| formula | symmetry | system | theory | remark | ionization energy [eV] |
|---|---|---|---|---|---|
| Be2MgP2 | P-3m1 | (11-20) surface, 12.7-Å-thick slab | HSEsol | - | 5.07 |
| SnHgSe | P3m1 | (11-20) surface, 10.3-Å-thick slab | r2SCAN | - | 4.77 |
| ordered Ga0.2Al0.8N | I-4 | (100) surface, 10.4-Å-thick slab | PBEsol+D3(BJ) | - | 5.69 |
| SnZrO4 | I-4m2 | (100) surface, 4.0-Å-thick slab | LDA | - | 7.92 |
| CoAsO4 | C2/m | nanosheet, thickness 1 layer | LDA | - | 7.45 |
| ScCsS2 | R3m | (11-20) surface, 9.6-Å-thick slab | HISS | - | 4.61 |
| ReSeTe | - | nanosheet | HSE06 | - | 5.31 |
| GaInS2Se | Cmc21 | nanosheet, thickness 1 layer | r2SCAN+D3(BJ) | - | 6.89 |
| β-PbO2 | P42/mnm | (001) surface, 8.5-Å-thick slab | r2SCAN | - | 6.76 |
| Ir2CaO6 | P-31m | (11-20) surface, 7.9-Å-thick slab | HSE06 | doubtful: this k-mesh is coarse for a metal | 6.03 |
| In2S3 | Imm2 | (110) surface, 11.2 Å film | r2SCAN | - | 6.76 |
| BiCuS2 | Fdd2 | (100) surface, 9.5-Å-thick slab | vdW-DF3-opt1 | - | 4.67 |
| Sc2Te3 | R-3c | (0001) surface, 6.6-Å-thick slab | HSE06 | - | 5.20 |
| In4GaP5 | I-4m2 | (100) surface, 6.1 Å film | HSE06 | - | 5.59 |
| MgBeZn2O4 | I-42m | (100) surface, 8.8 Å film | r2SCAN | - | 6.37 |
| CaSr2BN3 | P4/mmm | (110) surface, 13.0-Å-thick slab | PBEsol | - | 2.59 |